DFT results

fourfold vacancy beside Sc and Al in polar HfO2 at Δμ(O) = −2 eV
functional: HSE06
thermal trap depth (1st electron): 1.52 eV
lattice relaxation energy for the first electron: 1.25 eV
defect correlation energy U: 0.334 eV
BE: 1.80 eV

bismuth orthoborate (P2_1/c, monoclinic)
functional: HSE06
theoretical VBM–CBM gap: 4.43 eV

K2ZnTe2 (Ibam)
functional: r2SCAN+rVV10
theoretical density: 3.80 g cm⁻³
formation energy ΔE_cp relative to the most competing phases: -51 meV/atom
cohesion energy: 2.73 eV atom⁻¹

LaFe2Si2(001) surface (I4/mmm, tetragonal)
functional: RPBE
DFT (RPBE) adsorption energy for N*: 0.00 eV